Calculated properties

Formula	Space group	Functional	Remark	Computed bandgap energy [eV]	experiment
CsCdAlSe3	P2221	r²SCAN	-	1.9	-
LiSmO2	Pnma	HSE	4f levels left out	6.0	-
monoclinic Cs<sub>2</sub>NaAs<sub>7</sub>	P2<sub>1</sub>	r2SCAN+rVV10	-	1.6	-
FePdOCl3	Pm	r2SCAN+U+rVV10	-	0.8	-
monoclinic Al<sub>3</sub>B<sub>2</sub>P<sub>4</sub>O<sub>16</sub>(PO<sub>4</sub>)	C2	r²SCAN	-	6.9	-
HoCuS2	Pnma	HSE	4f levels left out	2.6	-
β-SnSe	Cmcm	HSE	-	0.4	SnSe (phase not stated): band gap 0.9 eV (indirect, bulk)
LiEu2CuSb2	P-6m2	r²SCAN	-	0.0	-